[hybrid DFT (HSE06)] YInO₂ (P6₃/mmc, #194), cell parameters taken from InBiO₂: frequency of the lowest Γ-point optical mode (negative values denote imaginary frequencies) = 49.26 cm^-1
[DFT (r2SCAN)] Zn₃Cd₃S₅Te (P3m1, #156): frequency of the lowest Γ-point optical mode (negative values denote imaginary frequencies) = 18.64 cm^-1